Calculated properties

Mo4Nb4W3, (110) slab, about 9 Å thick, orientation given in the ordered crystal's axes, with cobalt in place of the outermost tungsten by DFT (r2SCAN) -> electronic DOS in a window of about ±0.2 eV centered on the Fermi energy 0.792 states/eV per atom, degree of spin polarisation around E_F -8.17 %, maximum local spin moment 1.603 μ_B